DFT results

Task: estimate the r²SCAN result for hexagonal Ti$_{3}$NbN$_{4}$(10$\bar{1}$1) surface (space group P6$_{3}$/mmc).
Answer: γ$_{surf}$ 2.16 J/m^2

Q: What does r²SCAN give for orthorhombic BaCaSi (space group Pnma)?
A: The magnetic moment is 0.00 μB/atom.

Q: What does r²SCAN give for monoclinic Pt$_{2}$GeP$_{2}$S(110) surface (space group Pm)?
A: The γ$_{surf}$ is 1.24 J/m^2.

Q: What does HSE06+D3 give for rhombohedral NaCuF$_{2}$ (space group R$\bar{3}$m)?
A: The computed E$_{g}$ (direct) is 4.97 eV, the crystallographic density D$_{x}$ is 3.73 g/cm³ and the decomposition energy ΔE$_{d}$ (compound minus competing phases) is 137 meV atom⁻¹.

Q: What does r²SCAN+rVV10 give for the (001) surface of Cs2ZnSnS4 (space group C2/c)?
A: The γ$_{surf}$ is 0.29 J/m^2.

Task: estimate the r²SCAN result for tetragonal Ag$_{2}$MgSnSe$_{4}$ (space group I$\bar{4}$).
Answer: shear modulus G 13 GPa and elastic modulus 36 GPa

When ZnS (F-43m) is measured, the thermal conductivity is 27 W/(m K) (m-ZnS grade).
Task: estimate the PBEsol result for zincblende ZnS (temperature: 300).
Answer: κ$_{L}$ in the highest-conductivity direction (BTE, PBEsol, 300 K) 40.98 W/m-K, average lattice thermal conductivity of the isotopically pure crystal at 300 K (BTE, PBEsol) 47.34 W/m-K, four-phonon scattering fraction for heat-carrying phonons at 300 K (BTE, PBEsol) 26.3 %, mean free path at which the normalised cumulative κ$_{ph}$ reaches 0.5 at 300 K in PBEsol BTE calculations 373.2 nm, lattice thermal conductivity along the a axis at 300 K from the Boltzmann transport equation with the PBEsol functional 40.98 W/m-K and lattice thermal conductivity along the b axis at 300 K from the Boltzmann transport equation with PBEsol 40.98 W/m-K

Task: estimate the r²SCAN result for tetragonal Ta$_{5}$VRe$_{4}$ (space group P4/mmm).
Answer: heat of formation -0.42 eV per atom

Q: What does r²SCAN give for monoclinic V$_{5}$W$_{5}$Si$_{6}$ (space group Cm)?
A: The incompressibility is 245 GPa.

Task: estimate the r²SCAN, for the best-conducting or the mean polarisation result for rocksalt SiC (space group Fm$\bar{3}$m) (wavelength: 633, thickness: 10).
Answer: lowest plasmon energy ħω_p (highest-conductivity or averaged polarization) 0.89 eV

Q: What does phonons at Γ and the response to a field (r²SCAN) give for tetragonal CuAuGaAlTe$_{4}$ (space group I$\bar{4}$) (temperature: 900, bands: hse06, carriers: holes, doping: 19)?
A: The relative permittivity ε$_{r}$ (static, AMSET input) is 13.7 and the effective polar optical phonon energy is 19 meV.

Task: estimate the r²SCAN result for Lu2Sc2C3 (space group I213) (temperature: 600, carriers: holes, doping: 19).
Answer: p-type power factor anisotropy at 600 K (AMSET, best-axis peak over worst-axis value at the same doping) 1.0, figure of merit zT at 600 K and optimal hole doping, using an assumed value of κ$_{l}$ 0.75, deformation potential E$_{def}$ of the valence band 1.6 eV, high-frequency dielectric constant used as input to AMSET 14.9, relative permittivity ε$_{r}$ (static, AMSET input) 50.4 and effective polar optical phonon energy 48 meV

Q: What does r²SCAN give for the (102) surface of LaAlO (space group P4/nmm)?
A: The γ$_{surf}$ is 0.47 J/m^2.

Task: estimate the linear response in r²SCAN result for TbCu2Al (space group Fm-3m).
Answer: λ$_{ep}$ 0.55

Q: What does PBEsol give for Co2Ni (space group Pnma)?
A: The average phonon-limited current spin polarization is 93 %, the maximum spin polarization of the phonon-limited current over all directions is 95 %, the magnitude of the average transport spin polarization (electron–phonon scattering only) is 93 % and the phonon-limited electrical resistivity at 300 K in the lowest-resistivity direction is 2.10 μΩ cm.

Task: estimate the r²SCAN result for orthorhombic SrTmInO$_{4}$ (space group Pmc2$_{1}$).
Answer: average volume per atom 13.7 A^3/atom

Q: What does r²SCAN give for orthorhombic Si$_{2}$C$_{5}$ (space group Pna2$_{1}$)?
A: The ε$_{s}$ is 21.0.

Measurements on NH4Cl (solid, Pm-3m) find a formation enthalpy of -314 kJ/mol (298 K).
Task: estimate the rev-vdW-DF2 result for NH$_{4}$Cl phase III.
Answer: heat of formation -0.64 eV per atom

Task: estimate the Boltzmann equation in r²SCAN result for trigonal LaMg$_{2}$VN$_{4}$ (space group P3$_{1}$21) (temperature: 300).
Answer: κ$_{l}$,avg (300 K, phonon BTE, r2SCAN) 3.20 W/m-K, lowest principal lattice thermal conductivity at 300 K from the phonon Boltzmann equation with r2SCAN force constants 3.20 W/m-K, anisotropy factor κ$_{lat}$(max)/κ$_{lat}$(min) at T = 300 K from the BTE with the r2SCAN meta-GGA 1.00, r2SCAN average phonon linewidth-to-frequency ratio at 300 K 2.1 % and off-diagonal fraction κ$_{OD}$/κ$_{L}$ at 300 K (BTE, r2SCAN) 15.75 %

Q: What does r²SCAN+rVV10 give for AlB2-type HfB$_{2}$ (space group P6/mmm)?
A: The magnetic moment is 0.00 μB/atom.

Task: estimate the r²SCAN result for the (102) surface of SrCu2Ga8 (space group I4/mmm).
Answer: WF 3.82 eV

Task: estimate the r²SCAN+rVV10 result for monoclinic MgIn$_{2}$S$_{4}$ (space group C2/m).
Answer: computed VBM–CBM gap 1.75 eV

Q: What does Boltzmann equation in PET-MAD, on a structure that the potential relaxed and DFT didn't give for RbMo2F7 (space group I4/mmm) (temperature: 300)?
A: The average κ$_{L}$ at 300 K (MLIP, BTE) is 2.92 W/m-K, the κ$_{L}$ along the highest-κ$_{L}$ direction (BTE, MLIP, 300 K) is 3.86 W/m-K, the min. principal κ$_{L}$ (300 K, BTE, MLIP) is 1.05 W/m-K, the κ$_{ph}$ anisotropy ratio (max/min, 300 K, MLFF + BTE) is 3.66, the average isotopically pure lattice thermal conductivity at 300 K (BTE, machine-learning potential) is 2.94 W/m-K and the mean ratio of phonon linewidth to phonon frequency at 300 K from the Boltzmann equation with MLIP force constants is 2.94 %.

Task: estimate the r²SCAN result for tetragonal KMg$_{3}$GeAs (space group P4/nmm) (temperature: 300).
Answer: phonon thermal conductivity along the c axis at 300 K from r2SCAN Boltzmann transport calculations 1.52 W/m-K